r2SCAN+rVV10 run on LiPtCl4 (C2/c) finished: mean net atomic charge of Li from Bader analysis = 0.91 e, mean net atomic charge of Pt from Bader analysis = 0.91 e, mean net atomic charge of Cl from Bader analysis = -0.46 e